DFT results

With SevenNet-0 (machine-learned potential), we obtain for Ru3Rh2Al5 (P4/mmm) (-2% biaxial strain in the (100) plane) a volume of 13 Å³ per atom.
Calculations on ordered In0.75Ga0.25Te0.5Se0.5 (F222, no. 22) with GGA-PBEsol yield a volume of 28 Å³ per atom.